Simulation summary

| formula | case | method | remark | result |
|---|---|---|---|---|
| β-Ga$_{2}$O$_{3}$ (C2/m) with 4.17% Se occupancy of the Ga sublattice (N_Se = 1.6×10²¹ cm⁻³) | periodic array of neutral dopants, site beside 4 O, at the undoped r2SCAN lattice, lowest competing form, site symmetry 1 | r²SCAN | not checked against measurements | energy relative to the preferred form with site symmetry m 0.04 eV; mean nearest-neighbour distance of selenium 2.011 Å; min. NN distance of Se 1.794 Å; d$_{max}$(Se–NN) 2.331 Å; off-centre displacement of selenium 0.46 Å |
| F-43m InP host with chlorine incorporated at 3.12% of the phosphorus lattice positions (6.1×10²⁰ cm⁻³) | periodic array of neutral dopants, at the undoped r2SCAN+rVV10 lattice, second-lowest competing form, site symmetry -43m | r²SCAN | not checked against measurements | energy relative to the preferred form with site symmetry m 0.78 eV; mean nearest-neighbour distance of chlorine 2.745 Å; off-centre displacement of chlorine 0.00 Å |